First-principles data

reaction Ru(dmbd)(CO)2* → Ru(dmbd)(CO)* + CO* on Ru(10-15), dmbd: 2,3-dimethylbutadiene; harmonic transition-state theory on RPBE//rev-vdW-DF2 (remark: a bond is so stretched that an adsorbate may be little more than its pieces; the barrier may be far too high, as the path may not begin at the reactant's lowest pose; the path may not begin at the reactant's pose); log10(k_1/s⁻¹), forward step, T = 200 °C: 7.4; log10(k_1/s⁻¹), forward step, T = 300 °C: 8.3; log10(k_1/s⁻¹), forward step, T = 400 °C: 8.9